DFT results

We ran r²SCAN+rVV10 on a polar o-phase (Pca21) HfO2 (111) film with 5 layers of metal ions and vacuum on both sides (polarization along c, fluorine substituted for oxygen 2:1 on both surfaces, 4 O replaced per surface per 45 Å² cell) (remark: the same calculation in HSE06 missed its lab check; the k-mesh can miss a band edge) and found that its IP (bulk VBM, P⁺ surface) is 8.61 eV and its bulk-referenced ionization potential of the negatively polarized surface is 10.00 eV.